{"compound": "wulfenite (lead(II) molybdate)", "space_group": "No. 88", "system": "(001) slab, 12.0 Å thin film", "method": "B3LYP", "ionization energy [eV]": 8.04}
{"compound": "Zn4SSe2Te(11-20)", "space_group": "No. 156", "system": "10.2 Å thin film", "method": "GGA-PBEsol", "ionization energy [eV]": 5.44}
{"compound": "In2ClBr", "space_group": "Amm2", "system": "sheet, 1 layer", "method": "HSE06@PBE", "remark": "doubtful", "ionization energy [eV]": 5.39}
{"compound": "HfTiS4", "space_group": "Cmmm", "system": "(010) surface, 12.6 Å film", "method": "HSE06", "ionization energy [eV]": 6.54}